cubic Cu5ZnO8 (F-43m, no. 216) by r2SCAN meta-GGA => net moment 0.0 μB/atom